Calculated properties

We ran r²SCAN on La incorporated on the Ba sublattice in BaCrS₂ [P4/nmm, #129] (substituted fraction x = 1/8) and found that its lattice constant a is 4.607 Å, its lattice parameter c is 9.060 Å, its average of the 14 shortest interatomic distances from the doping site is 3.545 Å and its lattice volume change on a per-atom basis is -0.944 %.

We ran r²SCAN on Re incorporated on the Ge sublattice in scheelite ZrGeO₄ (substituted fraction x = 1/8) and found that its lattice constant a is 4.900 Å, its lattice parameter c is 10.56 Å, its average of the 4 shortest interatomic distances from the doping site is 1.906 Å and its lattice volume change on a per-atom basis is 0.818 %.

When Se incorporated on the O sublattice in scheelite-type LuVO₄ [I4₁/a, #88] (doped with 6.25% selenium) is calculated with HSE06, the lattice constant a is 5.079 Å, the lattice parameter c is 11.32 Å, the mean dopant–nearest-neighbour distance is 2.251 Å and the lattice volume change on a per-atom basis is 6.863 %.

When Ge incorporated on the Ga sublattice in CrIrGa₂ [Fm-3m, #225] (substituted fraction x = 1/16) is calculated with r²SCAN, the lattice constant a is 6.091 Å, the average of the 8 shortest interatomic distances from the doping site is 2.620 Å and the lattice volume change on a per-atom basis is 0.491 %.

We ran r²SCAN on Mn incorporated on the Sc sublattice in Sc₄C₃ [I-43d, #220] (substituted fraction x = 1/16) and found that its lattice constant a is 7.180 Å, its average of the 3 shortest interatomic distances from the doping site is 2.001 Å and its lattice volume change on a per-atom basis is -1.054 %.

We ran PBEsol on Al incorporated on the Ga sublattice (12-fold site) in Tb₄PtGa₁₂ [Im-3m, #229] (substituted fraction x = 1/24) and found that its lattice constant a is 8.487 Å, its average of the 12 shortest interatomic distances from the doping site is 2.907 Å and its lattice volume change on a per-atom basis is 0.062 %.

When BeHg3Te4 [P-43m] is calculated with r²SCAN, the lattice constant a is 6.338 Å.

When S incorporated on the C sublattice (next to 2 W) in YWC₂ [Pnma, #62] (substituted fraction x = 1/16) is calculated with r²SCAN, the lattice constant a is 5.789 Å, the cell length b is 3.383 Å, the lattice parameter c is 10.89 Å, the average of the 2 shortest interatomic distances from the doping site is 2.405 Å and the lattice volume change on a per-atom basis is 2.361 %.

We ran r²SCAN on Cu substituting for Zn in Pt5PdZn2 [Pbam] (1 in 8) and found that its lattice constant a is 5.488 Å, its cell length b is 11.00 Å, its lattice parameter c is 3.894 Å, its average of the 12 shortest interatomic distances from the doping site is 2.742 Å and its lattice volume change on a per-atom basis is -0.284 %.

When TaMoS₃Se [Pmc2₁, #26] is calculated with r2SCAN+D3(BJ), the lattice constant a is 3.287 Å, the cell length b is 5.700 Å, the lattice parameter c is 12.43 Å, the calculated density is 6.450 g/cm³, the average nearest-neighbor distance is 2.441 Å and the average layer-to-layer distance is 6.213 Å.

We ran r²SCAN on Ba₂Mg₁₇ [R-3m, #166] and found that its lattice constant a is 10.63 Å and its lattice parameter c is 15.54 Å.

We ran HSE06 on BaAu2GeTe4 [I222] and found that its lattice constant a is 7.218 Å, its cell length b is 8.575 Å, its lattice parameter c is 8.878 Å, its calculated density is 6.735 g/cm³, its average nearest-neighbor distance is 2.731 Å and its minimum distance between any two atoms is 2.603 Å.